Computed values

transition-state theory on rev-vdW-DF2//r2SCAN+rVV10 run on bare Mo(110), reaction MoO2Cl2 → MoO2Cl* + Cl* at a full inhibitor layer of bis(dimethylamino)dimethylsilane (bound by SiMe2(NMe2)2 → SiC6H17N2* + ½ H2; 2.0 per nm²), less one molecule per cell,, 1.54 nm² cell, gas at 10 Pa (remark: not checked against measurements; an upper limit; with estimated vibrations) finished: log10 of the reaction probability at 400 °C = 0.0